AuBr [P42/ncm], Pt substituting for Au, 6.25% Pt by rev-vdW-DF2 → unit-cell parameter a 4.119 Å, cell parameter along the c axis 12.80 Å, doped-site bond distance d_avg, averaged over the 2 nearest neighbours 2.447 Å, ΔV_atom/V_atom -1.470 %
CdPbSeTe [No. 160] by PET-OMAD-S (machine-learned potential) → elastic modulus C44 25.43 GPa, Poisson's ratio from the Hill-averaged bulk and shear moduli 0.314
rock salt SrSe [No. 225], (110) surface, film thickness 13.2 Å by r²SCAN → E_vac − E_VBM 4.30 eV
Pd6Ge2Si [No. 174], Ga at the Ge position (3-fold site), 25% Ga substitution by rSCAN → DOS within ~0.4 eV of EF 0.260 states/eV per atom